1. In-Zn-O in the amorphous phase (In:Zn at. ratio 1:5), Zn atom (bonded to 4 O; 2.68 Å from the defect) at interstitial H (charge +1; as a hydroxyl; nearest metals Zn at 2.2 Å, Zn at 2.4 Å, Zn at 2.6 Å, Zn at 2.7 Å and In at 2.8 Å): DFT (r2SCAN) (remark: such values missed their lab check; a learned potential made the glass; the sign means little, as η is near 1) quadrupole coupling C_Q of ⁶⁷Zn 12.9 MHz, field-gradient asymmetry η 0.97
2. amorphous In-Ga-Zn oxide (In:Ga:Zn = 1:3:6), Zn atom (bonded to 4 O; 2.86 Å from the defect) at an O vacancy (charge 0; the missing O was bonded to 1 Ga and 2 Zn; nearest metals Zn at 1.3 Å, Ga at 1.6 Å, Ga at 2.8 Å, Zn at 2.9 Å and Zn at 3.4 Å): HSE06 on r2SCAN geometries (remark: such values missed their lab check; a learned potential made the glass) quadrupole coupling C_Q of ⁶⁷Zn -21.0 MHz
3. amorphous In-Ga-Zn oxide (In:Ga:Zn = 3:2:1), Zn atom (bonded to 4 O; 2.71 Å from the defect) at interstitial H (charge +1; as a hydroxyl; nearest metals Zn at 2.4 Å, In at 2.5 Å, Zn at 2.5 Å, Ga at 2.6 Å and Zn at 2.7 Å): DFT (r2SCAN) (remark: such values missed their lab check; a learned potential made the glass) quadrupole coupling C_Q of ⁶⁷Zn 19.4 MHz, field-gradient asymmetry η 0.57
4. amorphous In-Ga-Zn oxide (In:Ga:Zn = 1:1:2), Zn atom (bonded to 4 O; 3.83 Å from the defect) at an O vacancy holding one H (charge +1; as H on metal; the missing O was bonded to 1 In and 2 Zn; nearest metals Zn at 1.9 Å, Zn at 1.9 Å, In at 2.8 Å, Ga at 3.2 Å and Ga at 3.4 Å): LAK on r2SCAN geometries (remark: such values missed their lab check; a learned potential made the glass) quadrupole coupling C_Q of ⁶⁷Zn 49.3 MHz
5. amorphous In-Zn oxide (In:Zn = 1:2), Zn atom (neighbours O at 1.96, 1.98, 2.12 and 2.23 Å; H at 1.81 Å; nearest metal Zn at 2.68 Å; 1.81 Å from the defect) at an O vacancy with one H 4.2 Å away (charge -1; as H on metal; the missing O was bonded to 2 In and 2 Zn; the metals nearest to the vacant site are In at 1.6 Å, Zn at 2.0 Å, Zn at 2.5 Å, In at 3.1 Å and Zn at 3.3 Å): LAK on r2SCAN geometries (remark: such values missed their lab check; a learned potential made the glass; it may ionize in a larger cell; metals trap two of the electrons, and in HSE06 such forms are almost never as stable as charge +1) quadrupole coupling C_Q of ⁶⁷Zn -17.9 MHz, field-gradient asymmetry η 0.43
6. amorphous In-Ga-Zn oxide (In:Ga:Zn = 2:1:3), Zn atom (bonded to 4 O; 3.64 Å from the defect) at an O vacancy (charge +2; the missing O was bonded to 2 In and 1 Zn; nearest metals Zn at 2.3 Å, In at 2.3 Å, In at 2.8 Å, In at 3.1 Å and In at 3.2 Å): HSE06 on r2SCAN geometries (remark: such values missed their lab check; a learned potential made the glass; the sign means little, as η is near 1) quadrupole coupling C_Q of ⁶⁷Zn -12.5 MHz
7. Ga-Zn-O in the amorphous phase (Ga:Zn at. ratio 1:2), Zn atom (neighbours O at 1.93, 1.95 and 2.02 Å; H at 1.66 Å; nearest metal Zn at 2.92 Å; 1.66 Å from the defect) at an O vacancy holding one H (charge -1; as H on metal; the missing O was bonded to 1 Ga and 2 Zn; nearest metals Zn at 1.4 Å, Ga at 1.6 Å, Zn at 2.3 Å, Zn at 3.2 Å and Zn at 3.3 Å): DFT (r2SCAN) (remark: such values missed their lab check; a learned potential made the glass; metals trap two of the electrons, and in HSE06 such forms are almost never as stable as charge +1) quadrupole coupling C_Q of ⁶⁷Zn -7.1 MHz, field-gradient asymmetry η 0.82
8. Ga-Zn-O in the amorphous phase (Ga:Zn at. ratio 1:5), Zn atom (bonded to 4 O; 2.80 Å from the defect) at interstitial H (charge -1; as a hydroxyl; nearest metals Ga at 2.4 Å, Zn at 2.4 Å, Zn at 2.8 Å, Zn at 3.0 Å and Zn at 3.1 Å): HSE06 on r2SCAN geometries (remark: such values missed their lab check; a learned potential made the glass; metals trap two of the electrons, and in HSE06 such forms are almost never as stable as charge +1; includes a lasting rearrangement of the glass) quadrupole coupling C_Q of ⁶⁷Zn 9.2 MHz
9. Ga-Zn-O in the amorphous phase (Ga:Zn at. ratio 1:1), Zn atom (bonded to 4 O; 2.28 Å from the defect) at interstitial H (charge -1; as a hydroxyl; nearest metals Zn at 2.3 Å, Zn at 2.5 Å, Zn at 2.6 Å, Zn at 2.6 Å and Ga at 2.8 Å): LAK on r2SCAN geometries (remark: such values missed their lab check; a learned potential made the glass; metals trap two of the electrons) quadrupole coupling C_Q of ⁶⁷Zn -18.1 MHz
10. amorphous phase of In-Ga-Zn-O with 2:1:2 cation stoichiometry, Zn atom (bonded to 4 O; 3.28 Å from the defect) at an O vacancy with one H 3.5 Å away (charge -1; as H on metal; the missing O was bonded to 1 In, 1 Ga and 1 Zn; the metals nearest to the vacant site are Zn at 1.7 Å, In at 1.9 Å, In at 2.4 Å, Zn at 3.3 Å and In at 3.4 Å): LAK on r2SCAN geometries (remark: such values missed their lab check; a learned potential made the glass; it may ionize in a larger cell; metals trap two of the electrons, and in HSE06 such forms are almost never as stable as charge +1) quadrupole coupling C_Q of ⁶⁷Zn -29.6 MHz
11. amorphous phase of In-Ga-Zn-O with 5:1:3 cation stoichiometry, Zn atom (bonded to 4 O at 1.91 to 2.12 Å), defect-free, quenched sample 6: DFT (r2SCAN) (remark: such values missed their lab check; a learned potential made the glass) quadrupole coupling C_Q of ⁶⁷Zn 25.8 MHz, field-gradient asymmetry η 0.23
12. amorphous phase of In-Ga-Zn-O with 2:1:1 cation stoichiometry, Zn atom (bonded to 4 O; 3.43 Å from the defect) at an O vacancy holding one H (charge -1; as H on metal; the missing O was bonded to 1 In, 1 Ga and 1 Zn; nearest metals Zn at 1.5 Å, Ga at 1.8 Å, In at 2.0 Å, Ga at 2.7 Å and Zn at 3.5 Å): LAK on r2SCAN geometries (remark: such values missed their lab check; a learned potential made the glass; the structure isn't a minimum in HSE06; it may ionize in a larger cell; metals trap two of the electrons, and in HSE06 such forms are almost never as stable as charge +1) quadrupole coupling C_Q of ⁶⁷Zn -22.1 MHz
13. amorphous phase of In-Ga-Zn-O with 1:2:1 cation stoichiometry, Zn atom (bonded to 4 O; 3.09 Å from the defect) at an O vacancy (charge 0; the missing O was bonded to 1 In and 2 Ga; nearest metals Ga at 1.6 Å, Ga at 1.6 Å, In at 2.9 Å, Ga at 3.1 Å and Zn at 3.1 Å): LAK on r2SCAN geometries (remark: such values missed their lab check; a learned potential made the glass) quadrupole coupling C_Q of ⁶⁷Zn -29.1 MHz
14. Ga-Zn-O in the amorphous phase (Ga:Zn at. ratio 2:1), Zn atom (bonded to 4 O; 3.99 Å from the defect) at interstitial H (charge -1; as H on metal; nearest metals Zn at 1.7 Å, Ga at 1.7 Å, Ga at 3.2 Å, Ga at 3.3 Å and Ga at 3.4 Å): HSE06 on r2SCAN geometries (remark: such values missed their lab check; a learned potential made the glass; usually not the lowest form at this charge; includes a lasting rearrangement of the glass) quadrupole coupling C_Q of ⁶⁷Zn 20.9 MHz
15. In-Zn-O in the amorphous phase (In:Zn at. ratio 1:1), Zn atom (bonded to 4 O; 2.67 Å from the defect) at interstitial H (charge -1; as H on metal; nearest metals Zn at 1.6 Å, In at 2.0 Å, Zn at 2.4 Å, Zn at 2.7 Å and Zn at 3.1 Å): HSE06 on r2SCAN geometries (remark: such values missed their lab check; a learned potential made the glass; usually not the lowest form at this charge; includes a lasting rearrangement of the glass) quadrupole coupling C_Q of ⁶⁷Zn 19.1 MHz
16. amorphous phase of In-Ga-Zn-O with 1:1:4 cation stoichiometry, Zn atom (bonded to 5 O at 1.90 to 2.43 Å), defect-free, quenched sample 5: DFT (r2SCAN) (remark: such values missed their lab check; a learned potential made the glass) quadrupole coupling C_Q of ⁶⁷Zn 28.4 MHz, field-gradient asymmetry η 0.80
17. amorphous In-Ga-Zn oxide (In:Ga:Zn = 5:1:6), Zn atom (bonded to 4 O at 1.93 to 2.11 Å), defect-free, quenched sample 6: HSE06 on r2SCAN geometries (remark: such values missed their lab check; a learned potential made the glass) quadrupole coupling C_Q of ⁶⁷Zn 29.7 MHz
18. In-Zn-O in the amorphous phase (In:Zn at. ratio 1:3), Zn atom (bonded to 4 O; 3.71 Å from the defect) at an O vacancy holding one H (charge +1; as H on metal; the missing O was bonded to 1 In and 3 Zn; nearest metals Zn at 1.8 Å, In at 2.1 Å, Zn at 2.5 Å, Zn at 2.6 Å and Zn at 2.9 Å): LAK on r2SCAN geometries (remark: such values missed their lab check; a learned potential made the glass) quadrupole coupling C_Q of ⁶⁷Zn 17.8 MHz
19. amorphous phase of In-Ga-Zn-O with 1:4:1 cation stoichiometry, Zn atom (bonded to 4 O at 1.97 to 2.07 Å), defect-free, quenched sample 3: HSE06 on r2SCAN geometries (remark: such values missed their lab check; a learned potential made the glass) quadrupole coupling C_Q of ⁶⁷Zn -11.3 MHz
20. amorphous phase of In-Ga-Zn-O with 3:1:1 cation stoichiometry, Zn atom (bonded to 4 O; 2.40 Å from the defect) at interstitial H (charge +1; as a hydroxyl; nearest metals Zn at 2.4 Å, In at 2.6 Å, In at 2.7 Å, In at 2.8 Å and In at 3.4 Å): HSE06 on r2SCAN geometries (remark: such values missed their lab check; a learned potential made the glass; the sign means little, as η is near 1) quadrupole coupling C_Q of ⁶⁷Zn -13.7 MHz
21. amorphous InGaZnO<sub>4</sub> cooled from the melt at 270 K/ps, Zn atom (bonded to 4 O; 3.36 Å from the defect) at an O vacancy with one H 4.0 Å away (charge -1; as H on metal; the missing O was bonded to 2 In and 1 Ga; the metals nearest to the vacant site are Zn at 1.7 Å, In at 2.0 Å, In at 2.5 Å, Zn at 3.0 Å and Ga at 3.5 Å): HSE06 on r2SCAN geometries (remark: such values missed their lab check; a learned potential made the glass; it may ionize in a larger cell; metals trap two of the electrons, and in HSE06 such forms are almost never as stable as charge +1) quadrupole coupling C_Q of ⁶⁷Zn 24.9 MHz
22. In-Zn-O in the amorphous phase (In:Zn at. ratio 5:1), Zn atom (bonded to 4 O; 3.81 Å from the defect) at an O vacancy (charge +2; the missing O was bonded to 3 In; nearest metals In at 2.3 Å, In at 2.5 Å, In at 3.0 Å, In at 3.6 Å and In at 3.7 Å): HSE06 on r2SCAN geometries (remark: such values missed their lab check; a learned potential made the glass; includes a lasting rearrangement of the glass) quadrupole coupling C_Q of ⁶⁷Zn -27.2 MHz
23. amorphous phase of In-Ga-Zn-O with 4:2:3 cation stoichiometry, Zn atom (bonded to 4 O and 1 H; to 4 O without the defect; 1.75 Å from the defect) at an O vacancy with one H 2.8 Å away (charge -1; as H on metal; the missing O was bonded to 3 In; the metals nearest to the vacant site are In at 1.9 Å, In at 2.0 Å, In at 2.5 Å, In at 3.1 Å and In at 3.2 Å): LAK on r2SCAN geometries (remark: such values missed their lab check; a learned potential made the glass; metals trap two of the electrons, and in HSE06 such forms are almost never as stable as charge +1) quadrupole coupling C_Q of ⁶⁷Zn 20.7 MHz
24. amorphous In-Ga-Zn oxide (In:Ga:Zn = 3:1:2), Zn atom (neighbours O at 1.96, 1.96 and 1.97 Å; H at 1.62 Å; nearest metal Ga at 2.91 Å; 1.62 Å from the defect) at an O vacancy holding two H (charge 0; as two H on metals; the missing O was bonded to 1 In and 2 Zn; nearest metals Zn at 2.0 Å, In at 2.0 Å, Zn at 2.3 Å, In at 3.2 Å and Ga at 3.5 Å): HSE06 on r2SCAN geometries (remark: such values missed their lab check; a learned potential made the glass) quadrupole coupling C_Q of ⁶⁷Zn 24.8 MHz, field-gradient asymmetry η 0.63